Simulation summary

trigonal Ta<sub>2</sub>MoSi<sub>2</sub>C<sub>5</sub> [P3m1], ordering with P3m1 symmetry, 21% of pairs unlike by HSE06 hybrid DFT (remark: doubtful: it includes the strain energy of another functional's geometry) => formation energy 0.13 eV/atom